Formula & System & Theory & Remark & Unpaired electrons (charge +2) & Unpaired electrons (charge +1) \\
\hline
rutile titanium dioxide & Zn interstitial & r2SCAN meta-GGA & a lower state may be missing & 0.0 & 1 \\